crystal & space group & functional & remark & E_form [eV atom⁻¹] \\
\hline
ZnHg₃Se₃Te & Pm & DFT-r2SCAN & - & -0.35 \\
TaSi3C4 & R3m & r²SCAN+rVV10 & doubtful: it includes the strain energy of another functional's geometry & -0.15 \\
GaRhSr & P4/nmm & DFT-PBEsol & - & -0.62 \\
ZrAuZn2 & F-43m & vdW-DF3-opt1 & - & -0.37 \\